Q: What does DFT-HSE06 give for C2CdFeO6 (R-3) (collinear AFM, moments changing sign from one (10-10) plane to the next)?
A: The total magnetic moment per atom is 0.00 μB per atom.

Q: What does MACE-MPA-0 (machine-learned potential) give for CsCl-type BiLa?
A: The atomic volume is 33.8 Å3/atom.

Task: estimate the HSEsol result for Au3V (I4/mmm) (remark: not the ground state).
Answer: average DOS within approximately ±0.2 eV of the Fermi level 0.357 states/eV per atom, spin polarization near E_F 8.84 % and highest spin moment of any atom 2.549 μB

Q: What does DFT-r2SCAN give for CsKNaP (P-3m1)?
A: The B_0 is 12 GPa.

Task: estimate the DFT-r2SCAN result for Rb5AgO2Te (P4/mmm) (on the lattice of Cs5AgO2Te).
Answer: C33 25.22 GPa, C44 6.08 GPa, ν_H 0.224, longitudinal sound velocity v_l (polycrystalline) 2.467 km s⁻¹, transverse wave speed c_T in a polycrystalline solid 1.472 km s⁻¹ and θ_D from the mean sound velocity 142.4 K

Task: estimate the OFR2 result for Al4As3InP2 (Imm2) (lattice parameters set to InGa4P2As3 values).
Answer: electron band mass 0.35 mₑ

Q: What does DFT (LDA) give for SZr (P4/nmm)?
A: The average DOS within approximately ±0.2 eV of the Fermi level is 0.716 states/eV per atom and the average v_F is 4.503 10⁵ m/s.

Task: estimate the OFR2 result for Cl5MoORb2 (I4mm) ((110) plane strained biaxially by +2%) (remark: doubtful).
Answer: electron band mass 2.04 mₑ

Q: What does DFT-PBEsol give for CoCuTi (I4mm)?
A: The ΔE_f is -0.22 eV atom⁻¹.

Task: estimate the PBEsol+DMFT result for FeZn7 (Fm-3m).
Answer: maximum long-time d-shell magnetic moment in the paramagnetic phase 1.198 μB, instantaneous d-shell moment (maximum over sites) 1.965 μB and mass enhancement factor 2.282

Q: What does DFT-PBEsol give for Ba3HfMnO9Ti (P3m1)?
A: The ΔE_f is -3.04 eV atom⁻¹.

Q: What does PET-OMat-S (machine-learned potential) give for Co2Nb3Si4Ta (Cm)?
A: The ΔE_f is -0.69 eV atom⁻¹.